Calculated properties

[r2SCAN+rVV10] a shorted capacitor of polar (Pca21) Hf0.5Zr0.5O2 (111) between Ir(111) electrodes, 6 cation planes thick, ordered alloy, fcc Ir strained to fit the film, abrupt single-domain model, polarization counted from cubic fluorite, with 1/2 O removed for each outermost cation at its top interface, polarized toward the top interface, at the interface that the polarization points toward (remark: not checked against measurements): interlayer spacing between the last cation layer of the film and the first electrode layer = 2.47 Å, buckling of the first electrode layer = 0.26 Å, Q_Bader/A of the electrode's nearer half = -5.11 e/nm², average Bader charge of the film's outermost O atoms = -1.27 e, Δz_max of the film's O beyond its outermost cations = 0.40 Å
[r2SCAN] amorphous indium gallium zinc oxide with an atomic ratio of In:Ga:Zn = 2:1:3, Zn atom (bonded to 4 O; 3.92 Å from the defect) at interstitial H (charge -1; as H on metal; nearest metals In at 1.9 Å, In at 2.0 Å, In at 3.0 Å, Zn at 3.5 Å and Zn at 3.6 Å) (remark: such values missed their lab check; a learned potential made the glass; usually not the lowest form at this charge; includes a lasting rearrangement of the glass): C_Q (e²qQ/h) of ⁶⁷Zn = 20.2 MHz, electric-field-gradient (EFG) asymmetry η = 0.47
[HSE06 on r2SCAN geometries] amorphous In-Zn-O with In:Zn = 1:2, O atom (bonded to 1 In and 3 Zn; 3.96 Å from the defect) at an O vacancy with two H 4.3 Å away (charge 0; as two H on metals; the missing O was bonded to 4 In; the metals nearest to the vacant site are In at 2.2 Å, In at 2.7 Å, In at 2.7 Å, In at 2.9 Å and Zn at 3.0 Å) (remark: such values missed their lab check; a learned potential made the glass; includes a lasting rearrangement of the glass): ¹⁷O quadrupole coupling C_Q (eQV_zz/h) = 2.08 MHz
[HSE06] cubic diamond (C), C self-interstitial next to As at a substitutional site, charge 0, spin 1/2, about Cs symmetry, nucleus: As with 5 C at 1.79 to 2.01 Å, part of the defect, 2.41 Å from the atom with the most spin (remark: its atoms moved far from the named sites): ⁷⁵As NQCC = -38.5 MHz, EFG asymmetry (V_xx − V_yy)/V_zz = 0.37, spin-up minus spin-down electron count in the atom's Voronoi cell = 0.004 electrons, p-projected spin magnetization within the atom's PAW sphere = 0.002 electrons
[PBE0-D3(BJ)//ωB97X-D3(BJ)] reactant-complex minimum on the gas-phase potential energy surface for the protolysis MoI4 + HN(CH3)2 → Mo(N(CH3)2)I3 + HI, S = 1 (remark: not checked against measurements): enthalpy relative to the separated reactants at 298 K = -96.9 kJ mol⁻¹
[PBEsol] in-plane diffusion of Zn in the Σ3 (112)/[1-10] symmetric tilt GB of BCC Mo (remark: the same calculation in r2SCAN missed its lab check): segregation energy relative to the most stable site in bulk Mo (negative = favourable) = -0.16 eV
[rev-vdW-DF2] the reaction Al(EtCp)I2* → AlI2* + (EtCp)* on Al-terminated Ni2Al3(10-11): aluminum-carbon distance in the activated complex (bond being broken) = 2.54 Å, magnitude of the imaginary vibrational wavenumber at the saddle point, slab kept rigid = 61 cm^-1, q_ads(TS), net Bader charge = -2.13 e, E_ZPE(TS) − E_ZPE(IS) = 0.00 eV
[optB88-vdW//rev-vdW-DF2] step Si2H6* → SiH3SiH2* + H* on hfac-precovered Ir(211) (1.6 hfac/nm²), 1.82 nm² cell, hfac: hexafluoroacetylacetonate (remark: the same calculation in rev-vdW-DF2 missed its lab check on clean surfaces' barriers; any barrier to entering the layer is left out): TS energy vs. gas-phase reactant = -0.35 eV
[r2SCAN+rVV10] GaF3(01-12), fivefold site, ligand transfer F* + HCOOH → HCOO* + HF, which hands HCOO to a top Ga atom (originally bonded to 5 F), 2.01 nm² surface cell: zero-point vibrational energy correction to the barrier from the adsorbed state = -0.08 eV, zero-point correction to the apparent activation barrier, measured from the separated reactants = 0.00 eV, zero-point energy correction to the pre-reaction adsorption energy = 0.08 eV, difference in zero-point vibrational energy between the separated products and the separated reactants = -0.04 eV
[r2SCAN+rVV10] hydroxylated (-111) face of monoclinic-phase HfO2 with singly coordinated OH at 2.3 nm⁻² and bridging OH at 2.3 nm⁻², band of the Hf-O stretch of O bonded to two Hf and Ru (mixed with the skeletal bend at Hf bonded to six O; one mode per cell) at the reacting site after the step O-H* + Ru(EtCp)(dmpd) → O-Ru(EtCp)* + Hdmpd (dmpd = 2,4-dimethylpentadienyl), cell area 1.3 nm² (remark: not checked against measurements; the product may have lower forms; less sure, as it couples to atoms that were held): absolute IR intensity A per cell (E-field perpendicular to the surface) = 60 km/mol
[optB88-vdW//rev-vdW-DF2] the reaction SiH2I2* → SiHI2* + H* on Co/Si-terminated CoSi(100) precovered with 2.6 acac per nm², 1.56 nm² cell, acac: acetylacetonate (remark: the same calculation in rev-vdW-DF2 missed its lab check on clean surfaces' barriers; the clean surface's cell may differ in width; the clean surface's value is doubtful): ΔE_a,app (covered − clean), with gas-phase reference states = 0.77 eV
[r2SCAN-D4//ωB97X-D3(BJ)] gaseous Cu(OH)(iPr-amd), name: (N,N'-diisopropylacetamidinato)(hydroxo)copper (remark: not checked against measurements; the double hybrid and the other functionals disagree): vertical electron affinity = 0.88 eV, adiabatic EA with rearrangement of the anion = 2.08 eV
[r2SCAN on r2SCAN+rVV10 geometries] bare Cu(100), surface Cu atom (bonded to 8 Cu, and to Cl of the adsorbate; 0.1 Å above the adsorbate-free surface's top heavy atom; one of 6 alike) beside reacted Si2Cl6 (split into Cl5Si2 (on Cu) and Cl (on Cu)), coverage 0.99 per nm² (remark: other products may be lower): net Bader charge of the copper atom in the ground state = 0.13 e, Bader charge of Cu with the core hole (hole charge included) = 0.61 e, initial-state Cu 2p3/2 CLS range over like atoms (max − min) = 0.05 eV
[transition-state theory on HSE06-D3(BJ)//r2SCAN+rVV10] otherwise clean GaN(10-10), reaction NH3(g) + Cl* → NH2* + HCl(g) (exchange with a surface group; the molecule's H atom bonds to the surface group's Cl atom, and the rest of the molecule stays on the surface) at a surface Ga atom, a neighbouring N bears H, 1.32 nm² cell (remark: not checked against measurements; a higher saddle may lie on the way; the barrier may be largely the molecule's release from another site; the products lie above the transition state): base-10 logarithm of the per-site rate (s⁻¹, per free site) of barrier crossing from the gas at 1 Torr and 700 °C = -3.0, base-10 logarithm of the per-site rate (s⁻¹, per free site) of barrier crossing from the gas at 1 Torr and 900 °C = -2.0, base-10 logarithm of the per-site rate (s⁻¹, per free site) of barrier crossing from the gas at 1 Torr and 1100 °C = -1.2, log₁₀ of the first-order rate constant for reaction from the adsorbed state, in s⁻¹, at 700 °C = -1.0, log₁₀ of the first-order rate constant for reaction from the adsorbed state, in s⁻¹, at 900 °C = 1.5, log₁₀ of the first-order rate constant for reaction from the adsorbed state, in s⁻¹, at 1100 °C = 3.3
[transition-state theory on r2SCAN+rVV10 with rev-vdW-DF2's prefactor] single B adatom on uncoated RuAl(110) (remark: this method missed its lab check on barriers; the program warned about an electronic state; the slab's magnetism may be an artefact): hop frequency per pathway in the easiest direction at 25 °C = 2.4e-17 s⁻¹, hop frequency per pathway in the easiest direction at 100 °C = 2.2e-11 s⁻¹, hop frequency per pathway in the easiest direction at 250 °C = 0.00014 s⁻¹, hop frequency per pathway in the easiest direction at 400 °C = 0.83 s⁻¹
[HSE06 on r2SCAN geometries] amorphous indium gallium zinc oxide with an atomic ratio of In:Ga:Zn = 2:1:2, O atom (bonded to 1 Ga and 3 Zn; 3.50 Å from the defect) at interstitial H (charge +1; as a hydroxyl; nearest metals Zn at 2.5 Å, Zn at 2.6 Å, In at 2.8 Å, In at 2.8 Å and In at 3.2 Å) (remark: such values missed their lab check; a learned potential made the glass; includes a lasting rearrangement of the glass): ¹⁷O quadrupole coupling C_Q (eQV_zz/h) = 3.99 MHz
[HISS] an O vacancy near the interface of Al2O3 on cation-terminated In0.5Ga0.5As(001), 2.0 Å into the amorphous Al2O3 from interface 1, the upper cation-terminated (001) face of In0.5Ga0.5As against Al2O3, total charge 0, reaction: the O vacancy + H2 → 2 H on its cations (remark: one path at one site in one model; not checked against measurements): ΔE_IS vs. neutral site + H2(g) = 0.05 eV, transition-state energy relative to the isolated neutral site and gas-phase H2 = 0.75 eV, energy change from the isolated neutral site and gaseous H2 to the final state = -1.33 eV
[PBEsol on HSE06 geometries] a-SiO2/a-InGaZnO4 stack, interstitial O (charge -2; 1.6 Å into the amorphous SiO2 from the interface; nearest its centre are O at 0.0 Å, Si at 1.6 Å and Si at 1.7 Å) in a stack (remark: atoms' shifts narrowly missed their lab check; one small model of the interface; includes a wider rearrangement of the stack; atoms move off their sites): defect-induced O 1s XPS binding energy shift in the initial-state approximation for an atom located 2.7 Å from the center of the defect, ranked 2nd of the 3 types there in descending order of value = -0.78 eV, defect-induced ΔE_B(O 1s) (initial state, one atom 2.7 Å from the defect center, highest of 3 distinct values there) = -0.38 eV, defect-induced O 1s BE shift in the initial-state approximation (one atom, 2.8 Å from the defect center) = -0.75 eV, defect-induced O 1s BE shift in the initial-state approximation (one atom, 2.9 Å from the defect center) = -0.57 eV, defect-induced Si 2p BE shift in the initial-state approximation (one atom, 3.3 Å from the defect center) = -0.54 eV, defect-induced O 1s XPS binding energy shift in the initial-state approximation for an atom located 3.4 Å from the center of the defect, ranked 3rd of the 3 types there in descending order of value = -2.29 eV
[rev-vdW-DF2] (0001)-oriented β-Si3N4 with 6.0 NH2 and 6.0 NH surface species per nm², band of the antisymmetric deformation of CH3 bonded to O (4 modes per cell) at the reacting site after the step N-H* + SiPh(OMe)3 → N-SiPh(OMe)2* + MeOH, cell area 1.5 nm² (remark: not checked against measurements; the product may have lower forms): absolute IR intensity A per cell (E-field perpendicular to the surface) = 3.3 km/mol
[ωB97M-V/SMD//B3LYP-D4] aqueous cleavage of the Si-N bond of SiCl(OH)2-NHSiH3 (a cluster model of nitride with leftover Cl) by OH⁻ with N(CH3)4⁺, extra explicit H2O: 3, etchant: 1 mol/L, preassociated, mechanism: associative, path: alternative to lowest found (remark: this method missed its lab check; ωB97M-V's Si-N barriers are far below those from measured etch rates): ΔG‡(25 °C, largest rise from reactants or any earlier minimum) = 74.7 kJ mol⁻¹
[BEEF-vdW on rev-vdW-DF2 geometries] uncovered (10-10) surface of hexagonal wurtzite-type ZnO, ordered monolayer of the phosphonic acid C11H26NO3P (R-PO(OH)2 → RPO3H* + H*, R = 11-aminoundecyl, H* on a surface anion) (remark: this kind of calculation missed its lab check; at one density or more, a proton has passed between the heads, so the equation gives their average form; at one density or more, protons moved, so the layer isn't quite the equation's product): energetically most favorable coverage on a per-molecule basis (out of 2.39, 2.98 and 3.98) = 2.39 molecules/nm²
[r2SCAN with half a core hole] amorphous Ga-Zn-O with Ga:Zn = 1:1, O atom (neighbours Ga at 1.85 Å (which has 4 O), Ga at 1.86 Å (5 O), Zn at 2.00 Å (4 O); 1.65 Å from the defect) at an O vacancy (charge +2; the missing O was bonded to 2 Ga and 1 Zn; nearest metals Zn at 1.8 Å, Ga at 2.0 Å, Ga at 2.4 Å, Ga at 3.0 Å and Zn at 3.2 Å) (remark: such values missed their lab check; a learned potential made the glass): ΔE_onset (O K-edge XAS, relative to the same atom without the defect) = 0.12 eV, O K-edge XAS centroid shift vs. the same atom in the defect-free structure = 0.00 eV
[rev-vdW-DF2] clean TiN(100), ordered monolayer of the thiol C11H25NS (R-SH → RS* + ½ H2, R = 11-aminoundecyl), coverage 3.74 molecules nm⁻², 1 per surface cell: N_gauche in the tails = 0 per cell, mean number of adsorbate–substrate bonds = 2 per molecule, mean bond length between adsorbate S and surface Ti = 2.64 Å
[ωB97X-D3(BJ)] TaH2(CH3)3···SiH3Cl product complex formed by gas-phase ligand exchange between TaH(CH3)3Cl and SiH4, calculated as a singlet: length of the Ta–Cl bond that is cleaved in the reaction = 3.97 Å, Mayer bond index of the Ta-Cl bond that the reaction cleaves = 0.06, length of the Si–H bond that is cleaved in the reaction = 1.74 Å, Mayer bond index of the Si-H bond that the reaction cleaves = 0.34, Ta-H internuclear distance for the bond formed in going from reactants to products = 1.81 Å, Mayer bond order of the new Ta–H bond made by the reaction = 0.59
[HSE06 on r2SCAN geometries] amorphous indium gallium zinc oxide with an atomic ratio of In:Ga:Zn = 1:2:1, Zn atom (bonded to 5 O; 3.45 Å from the defect) at an O vacancy (charge +2; the missing O was bonded to 1 In and 2 Ga; nearest metals Ga at 2.0 Å, In at 2.4 Å, Ga at 3.0 Å, Ga at 3.1 Å and Ga at 3.2 Å) (remark: such values missed their lab check; a learned potential made the glass): C_Q (e²qQ/h) of ⁶⁷Zn = 14.5 MHz
[r2SCAN with HSE06 band edges] B-Nb2O5 [C2/c], Se on O's site, on the 8f site with 2 Nb neighbours at a mean 1.94 Å (remark: the host's gap is unsure): trap level E_t − E_v (2+/4+) = 2.60 eV, trap depth E_c − E_t (2+/4+) = 1.46 eV, trap level E_t − E_v (0/2+) = 2.71 eV, trap depth E_c − E_t (0/2+) = 1.35 eV
[optB86b-vdW on r2SCAN geometries] TiB2 [P6/mmm, No. 191], vacancy-assisted In migration, substitutional on the Ti site, paired with V_Ti (remark: not checked against measurements; may not be converged with the cell's size): solute–vacancy binding energy (positive = attractive) = 0.23 eV
[r2SCAN+rVV10] clean NiSi(010) surface (indexed in Pnma with b as the shortest axis), surface Ni atom (bonded to 4 Si, and to O of the adsorbate; 0.2 Å above the adsorbate-free surface's top heavy atom) beside intact adsorbed Ti(OiPr)4, θ = 0.44 nm⁻² (remark: the thin slab distorts; the surface is metastable, as it has a lower form; partly dissociated, with a bond stretched by over 18%): shortest Ni–Si bond = 2.25 Å, Ni-Si bond length (max) = 2.36 Å, Ni–O(ads) bond length = 2.01 Å
[rev-vdW-DF2] (101)-oriented alpha-cristobalite SiO2 with 4.9 Q3 Si-OH surface sites per nm², band of the C-H stretch of CH bonded to two C and Ru (5 modes per cell) at the reacting site after the step O-H* + RuCpEt(CO)2 → O-Ru(C5H5)(CO)2* + C2H6, cell area 1.6 nm² (remark: the product may have lower forms): mean length of the bonds involved in the stretch = 1.089 Å
[ωB97M-V//ωB97X-D3(BJ)] intermediate in the gas-phase ligand-exchange reaction RuF5 + SiH2I2 → RuF4I + SiH2FI, quartet, with both the old and the new bonds (remark: not checked against measurements): enthalpy relative to the separated reactants at 298 K = -109.4 kJ mol⁻¹
[HSE06-D3(BJ)//r2SCAN+rVV10] hydroxylated rutile SnO2(110), with 4.7 terminal OH and 4.7 bridging OH per nm², reaction O-H* + Sn(iPr)(NMe2)3 → O-Sn(iPr)(NMe2)2* + HNMe2 (first ligand exchange), 1.29 nm² cell (remark: not checked against measurements; other bonds change too; sensitive to the slab's thickness): E(separated products) − E(separated reactants) = -1.19 eV, product-complex energy relative to the separated reactants (products adsorbed, not yet desorbed) = -1.69 eV, desorption energy of the gaseous product = 0.50 eV
[r2SCAN] rocksalt-structured Zn0.67Mg0.33O with substitutional La (4.17% of cation sites) and charge-compensating cation vacancies (2.08% of cation sites), fully relaxed Zn29Mg16La2O48 supercell, one special quasi-random structure (remark: not checked against measurements): a = 4.304 Å